{"formula": "SrGe on Si(110)", "xc": "r2SCAN with HSE06 band edges", "n-type SBH [eV]": 0.539, "p-type SBH [eV]": 0.580}
{"formula": "SrO(100) (Fm-3m) with an Ag3Sn(100) (Pmmn) overlayer", "xc": "r2SCAN+rVV10 with HSE06 band edges", "remark": "this method failed a lab check: a barrier's change between two metals on one substrate", "n-type SBH [eV]": 2.70, "p-type SBH [eV]": 2.07}
{"formula": "BN(0001) (P6_3/mmc) with a MgAu(111) (Pm-3m) overlayer", "xc": "r2SCAN+rVV10 with HSE06 band edges", "remark": "this method failed a lab check: a barrier's change between two metals on one substrate", "n-type SBH [eV]": 2.62, "p-type SBH [eV]": 2.90}
{"formula": "Sc2S3(001) (Fddd) with an Au(100) (Fm-3m) overlayer", "xc": "r2SCAN+rVV10 with HSE06 band edges", "remark": "this method failed a lab check: a barrier's change between two metals on one substrate", "n-type SBH [eV]": 0.322, "p-type SBH [eV]": 1.61}